Computed values

Q: What does r²SCAN give for Pt4Ag6LiAu in #139?
A: The mean atomic volume is 16.2 Å³ per atom.

Q: What does HSE06+D3(BJ) give for ZrSn2S2Se4 in P3m1 (+2.4% uniaxial strain along [0001])?
A: The mean atomic volume is 23.9 Å³ per atom.